DFT results

CoTa2Se5 [Cmcm]; HSE06; calculated E$_{gap}$ 0.00 eV
CaRh2Al3 [Cmcm]; r²SCAN; plasma frequency 3.67 eV; rms Fermi velocity ⟨v_F²⟩^(1/2) 5.02 ×10⁵ m/s; bulk resistivity × electron mean free path 19.9 ×10⁻¹⁶ Ω m²; min. plasma freq. 3.15 eV; ħω_p (max) 4.05 eV; best-axis ρλ 16.3 ×10⁻¹⁶ Ω m²
monoclinic Y$_3$AgSn$_3$ [C2/m, #12]; r²SCAN; volume per atom 25.9 Å^3/atom
monoclinic C$_{10}$H$_8$Ag$_3$ClN$_2$O$_4$S$_2$ [C2/c, #15]; r²SCAN+rVV10; number of 4d electrons per silver atom in filled states 9.8; centre of gravity of the occupied Ag 4d states with respect to the top of the valence band -3.18 eV; number of 2p electrons per carbon atom in filled states 2.6; centre of gravity of the occupied C 2p states with respect to the top of the valence band -5.71 eV; number of 2p electrons per oxygen atom in filled states 4.7; centre of gravity of the occupied O 2p states with respect to the top of the valence band -4.55 eV
Ca3MgZn [Cmcm]; r²SCAN; C44 23.5 GPa; C55 12.6 GPa; C66 23.0 GPa
monoclinic SbF$_5$ [C2/c, #15]; r²SCAN+rVV10; electron effective mass at 3° from [101] 0.74 m0; b-axis electron effective mass 0.93 m0; electron effective mass along a direction 21° from [100] 0.94 m0
rhombohedral Rb$_2$Cu$_3$PdF$_{12}$ [R$\bar{3}$m, #166]; HSE06; calculated E$_{gap}$ 3.15 eV
cubic NbMoZn$_4$ [F$\bar{4}$3m, #216]; r²SCAN; closest Zn–Zn contact distance 2.46 Å; closest Mo–Zn contact distance 2.89 Å; closest Nb–Zn contact distance 2.89 Å
triclinic C$_{10}$H$_7$Cl$_2$NO [P$\bar{1}$, #2]; r²SCAN+rVV10 shifted to the HSE06 gap; optical absorption edge at 1 μm⁻¹ (direct transitions only) 3.37 eV; calculated optical absorption onset relative to E$_g$ 0.07 eV; optical absorption edge at 10 μm⁻¹ (direct transitions only) 3.66 eV; α at 589 nm (direct transitions only) 0.00 per μm; limiting efficiency of a 0.5-micrometre-thick solar cell based on the direct absorption spectrum 1.7 %
hexagonal ZrAuAl [P$\bar{6}$2m, #189]; r²SCAN; g(E$_F$) 0.28 per eV per atom
monoclinic Hf$_2$TeS$_6$ [C2/m, #12]; r²SCAN+rVV10; bandgap pressure coefficient α$_P$ -131 meV/GPa; calculated band-gap deformation potential dE_g/d ln V 3.47 eV; calculated a$_V$ (lowest direct gap) 2.12 eV; bulk modulus B 26.4 GPa
C5HBrClN3S [P21/c]; r²SCAN+rVV10; m$_h$* (5° from a) 2.9 m0; hole eff. mass (b direction) 9.3 m0; m$_h$ at 5° to the (001) plane normal 22 m0
orthorhombic BaIrSi [Cmce, #64]; r²SCAN; imaginary dielectric function ε$_2$ (interband only) at 3 eV 7.1; imaginary dielectric function ε$_2$ (interband only) at 5 eV 6.4
triclinic C$_{30}$H$_{20}$Co$_2$N$_6$O$_8$ [P$\bar{1}$, #2]; r²SCAN+rVV10; Co-site V$_{zz}$ 10.9 ×10²¹ V/m²; cobalt electric field gradient (EFG) asymmetry parameter 0.85; modulus of the cobalt nuclear quadrupole coupling e²Qq/h 111 MHz; highest ν$_{NQR}$(Co) 22.0 MHz
rhombohedral Sc$_4$Rh$_2$ZnGa [R$\bar{3}$m, #166]; r²SCAN; g(E$_F$) 0.46 per eV per atom
Ta3Fe2Ru [P4/mmm]; r²SCAN; average Bader volume of Ta 14.4 Å3; average Bader volume of Fe 13.9 Å3; average Bader volume of Ru 18.2 Å3